Calculated properties

Within PBEsol, CuLi3Cl4 [R3m] is found to have a formation energy of -1.50 eV/atom.
Within SevenNet-l3i5+D3(BJ) (machine-learned potential), IrSF [P3m1] is found to have a formation energy of -0.64 eV/atom.
Within LDA, KCl2 [C2/m] (remark: doubtful: it includes the strain energy of another functional's geometry) is found to have a formation energy of -1.48 eV/atom.
LuLi5 [C2/m] was studied in PET-OMAD-S (machine-learned potential), where its formation energy equals 0.14 eV/atom.